DFT results

compound & space group & system & functional & r2SCAN superconducting transition temperature at a doping of 0.1 holes per atom [K] & r2SCAN-based critical temperature for superconductivity in anisotropic theory under p-type doping of 0.1 holes per atom [K] & r2SCAN electron-phonon coupling constant λ at a doping of 0.1 holes per atom & ω$_{log}$ (r2SCAN, 0.1 holes/atom) [meV] \\
\hline
silver zinc gallium telluride AgZnGaTe$_3$ & C222$_1$ & carriers: holes, per-atom: 0.1 & r²SCAN & 0.0 & 0.0 & 0.33 & 6.9 \\
Cu$_2$ZnSnTe$_2$Se$_2$ & P1 & carriers: holes, per-atom: 0.1 & r²SCAN & 0.0 & 0.0 & 0.21 & 10.1 \\
magnesium zinc telluride Mg$_2$ZnTe$_3$ & Cmc2$_1$ & carriers: holes, per-atom: 0.1 & r²SCAN & 0.3 & 0.3 & 0.45 & 5.7 \\
chalcopyrite cadmium silicon diphosphide & - & carriers: holes, per-atom: 0.1 & r²SCAN & 1.5 & 1.9 & 0.46 & 18.4 \\
BiGeTe$_3$ & R$\bar{3}$ & carriers: holes, per-atom: 0.1 & r²SCAN & 0.0 & 0.0 & 0.24 & 6.4 \\
Cu2BeSiTe4 & I-4 & carriers: holes, per-atom: 0.1 & r²SCAN & 0.0 & 0.0 & 0.27 & 12.9 \\